{"formula": "RbGaGe4Se10", "sg": "I-4", "xc": "DFT-HSE06", "calculated band gap Eg [eV]": 2.7}
{"formula": "rhombohedral GeSe", "xc": "r²SCAN+rVV10", "ρ [g/cm³]": 5.49, "formation energy ΔEcp relative to the most competing phases [meV/atom]": 54, "atomisation energy per atom [eV/atom]": 3.57, "experiment": "GeSe (Pnma): cohesive energy = 642 kJ/mol (heats of formation); GeSe (orthorhombic, Pnma): density = 5.52 g/cm³"}
{"formula": "Au2InGaO4", "sg": "P-3m1", "xc": "DFT-HSE06", "calculated direct band gap [eV]": 2.75, "calculated energy gap including spin-orbit interaction [eV]": 0.85, "ρ [g/cm³]": 9.98, "formation energy ΔEcp relative to the most competing phases [meV/atom]": 82}
{"formula": "VNiB3", "sg": "Cmcm", "xc": "DFT-r2SCAN", "formation energy [eV/atom]": -0.6}
{"formula": "Ti8IrTaO20", "sg": "I-4", "xc": "DFT-HSE06", "calculated band gap Eg [eV]": 1.9}
{"formula": "La3BiN", "sg": "Cmcm", "xc": "r²SCAN+rVV10", "ρ [g/cm³]": 7.36, "formation energy ΔEcp relative to the most competing phases [meV/atom]": 63, "atomisation energy per atom [eV/atom]": 5.16, "DOS(EF) [per eV per atom]": 0.51}
{"formula": "NaLa4Pd15", "sg": "R-3m", "xc": "DFT-r2SCAN", "volume [A^3/atom]": 18}
{"formula": "MgCd2As6O18(10-12) surface", "sg": "R-3m", "xc": "r²SCAN+rVV10", "surface energy [J m⁻²]": 1.2}
{"formula": "Pb3Ir3O11", "sg": "Pn-3", "xc": "DFT-r2SCAN", "shear elastic modulus [GPa]": 52, "E-modulus [GPa]": 138}
{"formula": "CaSc3Mg2", "sg": "P-6m2", "xc": "r²SCAN+rVV10", "calculated band gap Eg [eV]": 0.0}
{"formula": "YNi3Al4O12", "sg": "Im-3", "xc": "DFT-r2SCAN", "formation energy [eV/atom]": -2.5}
{"formula": "MnFeB2", "sg": "Pmc21", "xc": "DFT-r2SCAN", "ρ [g/cm³]": 6.61, "formation energy ΔEcp relative to the most competing phases [meV/atom]": 18, "atomisation energy per atom [eV/atom]": 5.44, "DOS(EF) [per eV per atom]": 0.46}